The reaction SiH2Cl2(g) → SiHCl2* + H* (dissociative adsorption; SiHCl2 goes to the As atom and H to the Si atom) at the two atoms of one dimer (bare Si and bare As) on 2×1 reconstruction of the clean Si(001) surface (2.36 nm² supercell) was studied in r2SCAN+rVV10, where its length of the new Si-As bond in the product equals 2.36 Å and its length of the new H-Si bond in the product equals 1.49 Å.
A missing O atom (VO) in ordered Hf$_{0.5}$Zr$_{0.5}$O$_{2}$ (Pc) (polar orthorhombic phase, Hf and Zr in alternate (001) planes, charge -1, spin 1/2, on the O site with 2 Hf and 2 Zr at a mean 2.19 Å, about C1 symmetry, nucleus: Hf with 7 O at 2.04 to 2.23 Å, 3.93 Å from the atom with the most spin) was studied in r2SCAN on HSE06 geometries, where its net spin on the atom (in its Voronoi cell) equals 0.005 electrons.
[Pb(NH$_{3}$)$_{3}$(H$_{2}$O)$_{2}$]²⁺(aq) (roughly square pyramidal, singlet) was studied in B3LYP-D4/C-PCM with 12 explicit outer waters, where its mean bond length from Pb to ammonia equals 2.516 Å, its mean bond length from Pb to water equals 2.785 Å, its number of hydrogen bonds donated to the outer waters equals 5 and its number of hydrogen bonds accepted from the outer waters equals 2.
Within rev-vdW-DF2, Ir(211) with adsorbed IrO is found to have a net Bader charge on the adsorbate of -0.08 e, a work function change on adsorption (one adsorbate per 1.09 nm²) of 0.33 eV and a highest harmonic wavenumber of the adsorbate of 909 cm-1.
Within r2SCAN with HSE06 band edges, Mn in an interstitial position (Mn$_\text{i}$) in rutile SnO$_{2}$ (P4$_{2}$/mnm) (remark: a lower state may be missing; less sure for a partly filled d or f shell; an unsure finite-size correction; the host's gap may be too narrow) is found to have a transition level above valence band (+4/+3) of 0.98 eV, a transition level below conduction band (+4/+3) of 1.87 eV, a transition level above valence band (+3/+2) of 2.20 eV and a transition level below conduction band (+3/+2) of 0.65 eV.
Within LAK on r2SCAN geometries, a Zn atom (bonded to 4 O at 1.93 to 2.00 Å) in amorphous In-Ga-Zn oxide (In:Ga:Zn = 1:1:4) (defect-free, quenched sample 2) (remark: such values missed their lab check; a learned potential made the glass) is found to have a quadrupole coupling C_Q of ⁶⁷Zn of -6.9 MHz.
Within GGA-PBEsol, monoclinic (P21/c) HfO2 with Al on 6.25% of the cation sites, Si on 3.12% of the cation sites and compensating vacancies on 1.56% of the O sites (stress-free, one quasi-random Hf29Al2SiO63 cell) (remark: not checked against measurements) is found to have an energy relative to the polar Pca21 phase of -45.7 meV per formula unit.
gaseous COBr2 (name: carbonyl bromide) was studied in binary-encounter-Bethe (BEB) theory on Hartree-Fock orbitals with an ωB97M-V threshold (remark: not checked against measurements), where its total electron-impact ionization cross section at 100 eV equals 9.57 Å², its total electron-impact ionization cross section at 200 eV equals 7.55 Å², its total electron-impact ionization cross section at 500 eV equals 4.41 Å² and its total electron-impact ionization cross section at 1000 eV equals 2.66 Å².
Within HSE, a Si vacancy near the interface of SiO2 on the polar faces of 4H-SiC (5.8 Å into the 4H-SiC from interface 1, the Si face, (0001), of 4H-SiC against SiO2, at a site bonded to 4 C) (remark: one site in one model; a metastable level; the defect moves or rebonds away from this site; this method missed its lab check; includes rebonding) is found to have a vertical level above valence band of 4H-SiC (charge 0 to -1) of 3.01 eV, a relaxation energy after the vertical transition (charge 0 to -1) of 0.54 eV, a vertical level above valence band of 4H-SiC (charge -1 to 0) of 1.22 eV, a relaxation energy after the vertical transition (charge -1 to 0) of 1.25 eV and a mass-weighted displacement ΔQ between the charge states (0/-1) of 10.9 amu^½ Å.
the cleavage of the Si–Sn bond by HF in water for the SiF$_{3}$-SnH$_{3}$ cluster model of SiGeSn (3 added explicit waters, c(etchant) = 1 mol/L, along the associative path) was studied in B3LYP-D4/C-PCM (remark: this method missed its lab check), where its Gibbs energy rise at 25 °C (between the two points that set ωB97M-V's barrier) equals 77.7 kJ/mol.
the gas-phase dissociative ionization e⁻ + InF2Cl → InF2⁺ + Cl + 2 e⁻ was studied in CCSD(T)//ωB97X-D3(BJ) (remark: not checked against measurements), where its thermochemical threshold energy at 0 K equals 12.63 eV.
Within CCSD(T)//PBE0-D3(BJ), the gas-phase reaction B(OiPr)3 + NH3 → B(NH2)(OiPr)2 + iPrOH (remark: not checked against measurements) is found to have a reaction enthalpy at 298 K of 43.9 kJ/mol.
An O atom (bonded to 2 In and 1 Ga; 3.19 Å from the defect) at interstitial H (charge +1; as a hydroxyl; nearest metals Ga at 2.5 Å, In at 2.7 Å, Zn at 2.7 Å, In at 2.9 Å and Ga at 2.9 Å) in amorphous multicomponent oxide with In, Ga and Zn cations in a mole ratio of 1:2:1 was studied in r²SCAN (remark: not checked against measurements; a learned potential made the glass; without the cell's charged background, about 0.2 eV higher per unit of positive charge; with the core hole its sign may differ), where its initial-state O 1s binding-energy shift (relative to its element's mean in the defect-free film) equals 0.02 eV and its initial-state O 1s binding-energy shift (relative to the same atom without the defect) equals -0.15 eV.
Within ωB97M-V//ωB97X-D3(BJ), gaseous TaOF (name: fluorooxotantalum) is found to have a Ta 5d share of the extra electron's orbital in the relaxed anion of 75 %, a Ta 6s share of the extra electron's orbital in the relaxed anion of 14 %, a share of the extra electron's orbital in the relaxed anion that lies outside the free atoms' occupied shells of 7 % and a root-mean-square radius of the extra electron's orbital in the relaxed anion of 1.5 Å.
the gas-phase oxidative addition Rh(EtCp) + NH3 → RhH(EtCp)(NH2) was studied in transition-state theory with Eckart tunneling on PBE0-D3(BJ)//ωB97X-D3(BJ) (remark: the same calculation in ωB97M-V missed its lab check on rates; needs a change of spin, so may be far slower; may be far slower at low pressure), where its log10 of the rate constant in cm³ molecule⁻¹ s⁻¹ (100 °C, triplet path, high-pressure limit) equals -14.6, its log10 of the rate constant in cm³ molecule⁻¹ s⁻¹ (200 °C, triplet path, high-pressure limit) equals -14.4, its log10 of the rate constant in cm³ molecule⁻¹ s⁻¹ (300 °C, triplet path, high-pressure limit) equals -14.2 and its log10 of the rate constant in cm³ molecule⁻¹ s⁻¹ (400 °C, triplet path, high-pressure limit) equals -14.0.
CHOH* → COH* + H* on Ru(10$\bar{1}$1) was studied in harmonic transition-state theory on r2SCAN+rVV10//rev-vdW-DF2 (remark: the same calculation in rev-vdW-DF2 missed its lab check on barriers), where its log10 of the backward rate constant in s⁻¹ (300 °C, per site at unit coverages) equals 0.9.
The reaction O-H* + HfCp(OMe)3 → O-Hf(OMe)3* + CpH (HfCp(OMe)3 = (cyclopentadienyl)trimethoxohafnium) on amorphous HfO$_{2}$ surface with an OH density of 6.7 nm⁻² (surface cell area 1.19 nm²) was studied in ωB97M-V//r2SCAN+rVV10 (remark: not checked against measurements; one patch of a glass that a learned potential made), where its reaction energy (from the separated reactants to the adsorbed products) equals -2.16 eV, its reaction energy (from the separated reactants to the separated products) equals -1.64 eV, its reaction energy (from the separated reactants to the separated products, with the surface annealed) equals -1.81 eV and its desorption energy of the gaseous product equals 0.52 eV.
a vacant Rh site on the Rh/Si-terminated (010) facet of RhSi (structure type MnP) (unreconstructed surface) was studied in r²SCAN (remark: not checked against measurements), where its effective formation energy (against the bulk, stoichiometric crystal at 300 °C) equals 0.80 eV.
the MoBr$_{4}$/CH$_{3}$OH thermal ALD process for Mo on Mo(110) (doses: 10 Pa for 2 s then 100 Pa for 10 s, with 5 s purges) was studied in a mean-field microkinetic model on rev-vdW-DF2 (worse than guessing on published processes) (remark: this model missed its lab check; no growth of Mo, with solid C favoured; that may be false, as this functional puts deposition too far uphill; not yet steady), where its net Mo growth per cycle (400 °C) equals 0.047 atoms/nm².
Within ωB97M-V/C-PCM//B3LYP-D4, the aqueous oxidation of the Si-Si bond of SiH(GeH3)(SiH3)-SiH3 (a cluster model of SiGe) by peracetic acid (3 further explicit waters, etchant at 1 mol/L, one-step oxidation) (remark: this method missed its lab check; the change with temperature is unreliable) is found to have a log10 of the Eyring rate per bond in s⁻¹ (80 °C, 1 mol/L of etchant) of -7.7.
Within r2SCAN+rVV10, Sr-substituted polar orthorhombic HfO$_{2}$ with Sr on 3.12% of cation sites and 1.56% of the O sites vacant to compensate it (Hf$_{31}$SrO$_{63}$ SQS (one configuration), (001) film strained biaxially by 0%, collective polarization reversal with role reversal of polar and spacer layers) (remark: not checked against measurements) is found to have an energy of the reversed state relative to the start, with the dopants left in place of 21.9 meV per formula unit and a spontaneous polarization (half the charge switched along c) of 49.7 μC/cm².
Within r2SCAN on r2SCAN+rVV10 geometries, bare W(110) is found to have a work function of 4.92 eV.
The reaction Si-C + H2 → Si-H + H-C of one molecule with one Si-C bond in SiOCN (amorphous, 11 at% H, model formula Si$_{40}$O$_{40}$N$_{18}$C$_{10}$H$_{14}$) (at one 1.98 Å bond picked for a low transition state, with the attacked Si bonded to 2 O, 1 N and 1 C, and the leaving C to 2 H and 2 Si at angles of 97°, 109° and 140° to the bond) was studied in r2SCAN on r2SCAN+rVV10 geometries (remark: not checked against measurements; the glass is a bond-switching model), where its energy of the molecule beside the bond before it reacts (relative to the free gas and the empty glass) equals -0.02 eV.
Within ωB97X-D3(BJ), the gas-phase oxidative addition Mo(CH2CHCH2)Cp(CO) + Si2H6 → Mo(CH2CHCH2)(SiH3)2Cp(CO) is found to have a reaction entropy at 298 K and 1 bar of -203.6 J/(mol K) and a zero-point contribution to the reaction enthalpy of 18.6 kJ/mol.
Within rev-vdW-DF2//r2SCAN+rVV10, S-covered Cu(111) at a coverage of 18.2 S atoms/nm², starting from the clean surface (0.66 nm² supercell) (remark: a rebuilt layer, which a real surface needn't reach; r2SCAN+rVV10 missed its lab check on level shifts) is found to have a work function of 5.69 eV and a change in work function from the unmodified surface of 0.63 eV.
Within HSE06 ΔSCF, a Ga atom (bonded to 5 O at 1.83 to 2.11 Å; 2.2 Å from the defect's centre; 2.5 Å into the amorphous InGa3Zn2O8 from the interface) at an O vacancy (charge +2; 2.5 Å into the amorphous InGa3Zn2O8 from the interface) in a stack of a-HfO$_{2}$/a-InGa$_{3}$Zn$_{2}$O$_{8}$ stack (remark: atoms' shifts narrowly missed their lab check; one small model of the interface; includes a wider rearrangement of the stack) is found to have a core-level Ga 2p binding-energy shift (relative to the mean line inside the amorphous InGa3Zn2O8 without the defect) of 0.22 eV.
O-vacancy defect near the interface of an amorphous HfO$_{2}$ film on amorphous InGaZn$_{4}$O$_{7}$ (a-HfO$_{2}$ side, 1.8 Å from interface 1, site with 3 Hf nearest neighbors, Fermi level at the valence band maximum of a-InGaZn$_{4}$O$_{7}$, O$_{2}$ molecule reference) was studied in r²SCAN (remark: one site in one model; the defect moves or rebonds away from this site; a lower structure may be missing; not checked against measurements), where its formation energy (charge +2) equals -0.90 eV.
Ge on Si's site next to N on O's site in alpha-quartz SiO2 (P3221) (charge +1, spin 1, about C1 symmetry, nucleus: O with 2 Si at 1.58 to 1.64 Å, 2.67 Å from the atom with the most spin) was studied in DD-PBE0 on HSE06 geometries, where its isotropic ¹⁷O hyperfine coupling a equals -0.81 MHz, its axial ¹⁷O hyperfine coupling b (A∥ = a + 2b) equals -2.07 MHz, its quadrupole coupling eQVzz/h of ¹⁷O equals -5.41 MHz and its net spin on the atom (in its Voronoi cell) equals 0.021 electrons.
Within PBE0-D3(BJ), gaseous InMe2I is found to have a In-C distance (centre to ligand) of 2.139 Å, a In-I distance (centre to ligand) of 2.706 Å, an intrinsic atomic orbital charge on the central In of 0.86 e and a Bader charge on the central In of 1.21 e.
Vanadium (V, which isn't a vacancy) on Si's site next to interstitial F in 4H-SiC (P63mc) (4H polytype, charge +1, Cs symmetry, atom: the defect's F, with 1 C and 1 V as neighbours) was studied in HSE06 at r2SCAN's lattice (remark: further local modes may be missing), where its single-atom (Einstein) wavenumber (stiffest axis, with all other atoms held) equals 809 cm-1.
Within HSE06 (relaxed in HSE06), an H at an O vacancy site in amorphous In Zn oxide with In and Zn in the atomic ratio 1:1 (mean across sites) (remark: a learned potential made the glass; not checked against measurements) is found to have a reaction energy per H of filling the vacancy from H2 gas (negative if favourable) (charge 0 when empty and +1 when filled, Fermi level at the conduction band minimum) of -0.55 eV and a reaction energy per H of filling the vacancy from H2 gas (negative if favourable) (charge +2 when empty and +1 when filled, Fermi level at the conduction band minimum) of -0.33 eV.
Within DD-PBE0 on HSE06 geometries, Ti in an interstitial position (Ti$_\text{i}$) in diamond cubic Si (Fd$\bar{3}$m) (charge +1, spin 3/2, about Td symmetry, nucleus: Si with 4 Si at 2.33 to 2.42 Å and 1 Ti at 2.47 Å, 2.47 Å from the atom with the most spin, mean of 4 alike) is found to have a net spin on the atom (in its Voronoi cell) of 0.058 electrons.